Simulation summary

CaCoCuGe2 in I-4m2, neutral Ge-on-Cu antisite, 25-atom cell, from the pure elements / vdW-DF-cx (remark: doubtful: it includes the strain energy of another functional's geometry) / formation energy E_f: 0.79 eV
Ta5WC6 in C2/m, point defect V_Ta (q = 0) (site 3 of 3), supercell size: 36 atoms, reference: pure elements / HSE06 hybrid DFT (remark: doubtful: it includes the strain energy of another functional's geometry) / formation energy E_f: 3.57 eV